r²SCAN+U gives the (0 1 1) orthorhombic vanadium sesquioxide surface [#45] (top layer VO2, then V2O2 and, on the other side, top layer O, then VO, O and 2 V) a mean surface excess energy per unit area of 1.42 J/m^2, an occupied surface-state level above the bulk VBM of 0.21 eV and a half the trace of the mean surface stress tensor (tensile positive) of 1.2 N/m.
HSE gives a Lu–N defect pair (Lu_Hf–N_O) in monoclinic hafnium oxide (remark: the host may rearrange around Lu_Hf–N_O(+5); Lu_Hf–N_O(+5) may not be converged; shallow levels aren't counted) a max. stable charge state of 5 e.
r²SCAN+rVV10 predicts that C8H7BaNO5 [P-1] has a layer thickness between outermost atomic planes of 6.99 Å, a bulk interlayer spacing of 6.85 Å and a minimum interlayer atom–atom distance of 2.03 Å.
r²SCAN with HSE06 band edges gives a S-on-P substitution in gallium phosphide (in the growth environment that most promotes this defect) a formation energy ΔE_f with the Fermi level at the center of the bandgap of 0.55 eV.